First-principles data

| compound | space group | case | functional | near-Fermi-level density of states (DOS, window half-width ≈ 0.2 eV) [states/eV per atom] |
|---|---|---|---|---|
| Ag₃F₂S | #71 | - | MGGAC | 0.313 |
| AuCu₂Ni₃Sn₂ | #38 | uniaxial strain ∥ [001]: +3% | BEEF-vdW | 0.544 |